Calculated properties

DFT (PBE) gives a (100)-oriented surface of Ti$_4$CN (Cmmm, no. 65) (7.1 Å thick film) an average DOS within approximately ±0.2 eV of the Fermi level of 1.042 states/eV per atom.
r2SCAN+rVV10 gives a (100)-oriented surface of lanthanum manganese arsenide (LaMnAs) (P4/nmm, no. 129) (8.0 Å thick film) an average DOS within approximately ±0.2 eV of the Fermi level of 0.770 states/eV per atom, a spin polarization near the Fermi level of -24.15 % and a largest local spin magnetic moment μ$_{spin}$ of 2.639 μB.
DFT (PBEsol) predicts that the (100) surface of CoPdSi2 (P21) (4.6 Å film) has an average DOS within approximately ±0.2 eV of the Fermi level of 0.523 states/eV per atom.
DFT (PBEsol) predicts that PdMg$_3$ intermetallic (Pm$\bar{3}$m, no. 221) has an average DOS within approximately ±0.2 eV of the Fermi level of 0.323 states/eV per atom.
DFT-LDA predicts that strontium nitride (Sr$_2$N) (R$\bar{3}$m, no. 166) has an average DOS within approximately ±0.2 eV of the Fermi level of 0.281 states/eV per atom and a mean Fermi velocity ⟨v$_F$⟩ of 5.277 10⁵ m/s.
DFT (r2SCAN) predicts that 3R-TaS$_2$ has an average DOS within approximately ±0.2 eV of the Fermi level of 0.707 states/eV per atom and a mean Fermi velocity ⟨v$_F$⟩ of 2.836 10⁵ m/s.
r2SCAN+rVV10 predicts that the (11-20) surface of YAuZn4 (P6/mmm) (8.8 Å film) (remark: doubtful) has an average DOS within approximately ±0.2 eV of the Fermi level of 0.554 states/eV per atom.
SCAN gives Co$_2$CSe (Pmn2$_1$, no. 31) an average DOS within approximately ±0.2 eV of the Fermi level of 0.646 states/eV per atom.
DFT (PBEsol) predicts that a (10$\bar{1}$0)-oriented surface of Hf$_2$ZrCN$_2$ (P$\bar{3}$m1, no. 164) (8.4 Å thick film) has an average DOS within approximately ±0.2 eV of the Fermi level of 0.315 states/eV per atom.
DFT (PBEsol) gives a (0001)-oriented surface of ω-Zr (14.5 Å thick film) an average DOS within approximately ±0.2 eV of the Fermi level of 1.098 states/eV per atom.
WC predicts that a (110)-oriented surface of Al (11.4 Å thick film) has an average DOS within approximately ±0.2 eV of the Fermi level of 0.464 states/eV per atom.
DFT (PBE) gives a (10$\bar{1}$0)-oriented surface of hcp Tc (9.4 Å thick film) an average DOS within approximately ±0.2 eV of the Fermi level of 1.080 states/eV per atom.
DFT (PBEsol) gives ThTl$_3$ intermetallic (Pm$\bar{3}$m, no. 221) (remark: doubtful) an average DOS within approximately ±0.2 eV of the Fermi level of 0.719 states/eV per atom and a mean Fermi velocity ⟨v$_F$⟩ of 5.269 10⁵ m/s.
vdW-DF-cx gives a (010)-oriented surface of ordered W$_{0.75}$Mo$_{0.25}$Si$_2$ (Cmmm, no. 65) (7.9 Å thick film) an average DOS within approximately ±0.2 eV of the Fermi level of 0.533 states/eV per atom.
WC predicts that a (111)-cut slab of Au (about 12 Å thick, with platinum in place of the outermost gold) has an average DOS within approximately ±0.2 eV of the Fermi level of 0.587 states/eV per atom.
DFT (PBEsol) predicts that a (110)-oriented surface of cobalt nickel silicide (CoNiSi$_2$) (Pmm2, no. 25) (4.3 Å thick film) has an average DOS within approximately ±0.2 eV of the Fermi level of 0.782 states/eV per atom and a largest local spin magnetic moment μ$_{spin}$ of 0.000 μB.